| Compound | Symmetry | Case | Method | Result |
|---|---|---|---|---|
| KRbAuBr3Cl | Pm | - | DFT-PBEsol | DOS within ~0.2 eV of E_F 0.382 states/eV per atom |
| Si2GeSn | P3m1 | -3% biaxial strain in the (10-10) plane | SCAN+rVV10 | DOS within ~0.2 eV of E_F 0.116 states/eV per atom |
| MgLuPt2Al2 | P-3m1 | on the lattice of MgLaPt2Al2 | mBEEF | DOS within ~0.2 eV of E_F 0.480 states/eV per atom |
| AuCu5In2 | I4/mmm | - | WC | DOS within ~0.2 eV of E_F 0.288 states/eV per atom |
| In5N3Sb2 | R-3m, no. 166 | lattice parameters set to In5N3As2 values | DFT (LDA) | DOS within ~0.2 eV of E_F 0.277 states/eV per atom |
| intermetallic Be5Ti | P6/mmm, no. 191 | lattice parameters set to Be5Hf values | DFT-r2SCAN | DOS within ~0.2 eV of E_F 0.318 states/eV per atom; free-carrier plasma energy averaged over all directions 3.267 eV; Drude ħω_p (ab-plane component) 3.231 eV; intraband plasma energy for polarisation parallel to the c axis 3.337 eV; mean ρ_0 × λ over crystal directions 18.05 10⁻¹⁶ Ω m²; ρλ figure of merit for basal-plane transport 17.02 10⁻¹⁶ Ω m² |
| intermetallic ZrMo5 | P4/mmm, no. 123 | - | LDA+U+SOC | DOS within ~0.2 eV of E_F 0.611 states/eV per atom |
| intermetallic Ti3Au | P4/mmm, no. 123 | (001) plane strained biaxially by -1% | DFT-PBEsol | DOS within ~0.2 eV of E_F 1.017 states/eV per atom; average v_F 2.060 10⁵ m/s; total energy per atom referenced to zero strain 0.933 meV per atom; mean biaxial stress (tension positive) -0.811 GPa |
| Ti4C2GeCd | P-6m2, no. 187 | - | BEEF-vdW | DOS within ~0.2 eV of E_F 0.465 states/eV per atom |
| Mg2AlSi | Amm2 | on the lattice of Mg2GaSi | DFT-HSE06 | DOS within ~0.2 eV of E_F 0.187 states/eV per atom; average v_F 9.673 10⁵ m/s |
| IrPdO2 (iridium palladium oxide) | R-3m, no. 166 | - | DFT-HSE06 | DOS within ~0.2 eV of E_F 0.112 states/eV per atom; Voigt–Reuss–Hill shear modulus 64.70 GPa; Young's modulus (Voigt–Reuss–Hill average) 176.4 GPa; elastic constant C11 293.2 GPa; elastic constant C12 137.5 GPa; elastic constant C13 172.7 GPa |
| AlVPd2 | P4/mmm | - | HISS | DOS within ~0.2 eV of E_F 0.434 states/eV per atom; average v_F 4.120 10⁵ m/s |
| Co2GaGe | Fm-3m | +3% biaxial strain in the (001) plane | rev-vdW-DF2 | DOS within ~0.2 eV of E_F 0.506 states/eV per atom; average v_F 3.755 10⁵ m/s; DOS spin polarization near E_F 19.23 %; maximum site-projected spin moment 0.636 μ_B; total energy per atom referenced to zero strain 14.70 meV per atom; mean biaxial stress (tension positive) 6.525 GPa |
| tricopper silicide | P6_3/mmc, no. 194 | - | DFT-r2SCAN | DOS within ~0.2 eV of E_F 0.256 states/eV per atom |
| TaTiRu4Rh2 | P4/mmm | - | DFT (LDA) | DOS within ~0.2 eV of E_F 1.022 states/eV per atom |
| intermetallic MgScCuZn | F-43m, no. 216 | - | DFT (LDA) | DOS within ~0.2 eV of E_F 0.518 states/eV per atom; average v_F 5.239 10⁵ m/s |
| hexagonal magnesium diboride | - | +1.5% uniaxial strain parallel to [11-20] | TPSS | DOS within ~0.2 eV of E_F 0.234 states/eV per atom; average v_F 8.220 10⁵ m/s |
| ScLuAsTe | R3m, no. 160 | - | AM05 | DOS within ~0.2 eV of E_F 0.479 states/eV per atom; average v_F 3.970 10⁵ m/s |
| Au2In2PdSb (gold indium palladium antimonide) | R3m, no. 160 | - | AM05 | DOS within ~0.2 eV of E_F 0.428 states/eV per atom |
| VNbMoP3 (vanadium niobium molybdenum phosphide) | R3, no. 146 | (0001) plane strained biaxially by -0.8% | r2SCAN+D3(BJ)-ATM | DOS within ~0.2 eV of E_F 0.486 states/eV per atom; total energy per atom referenced to zero strain 1.755 meV per atom; mean biaxial stress (tension positive) -2.358 GPa |
| intermetallic ScNi5 | F-43m, no. 216 | (111) plane strained biaxially by +0.8% | DFT-PBEsol | DOS within ~0.2 eV of E_F 1.453 states/eV per atom; total energy per atom referenced to zero strain 1.656 meV per atom; mean biaxial stress (tension positive) 2.640 GPa |
| W5Ag | Cmmm | -1% biaxial strain in the (001) plane | DFT-PBEsol | DOS within ~0.2 eV of E_F 0.860 states/eV per atom; total energy per atom referenced to zero strain 4.632 meV per atom; mean biaxial stress (tension positive) -4.899 GPa |
| VNi2Si2 (vanadium nickel silicide) | I4/mmm, no. 139 | - | HSE12s | DOS within ~0.2 eV of E_F 0.270 states/eV per atom; DOS spin polarization near E_F -27.99 %; maximum site-projected spin moment 1.925 μ_B |
| AuCu2Sn | Amm2 | - | SOGGA | DOS within ~0.2 eV of E_F 0.258 states/eV per atom |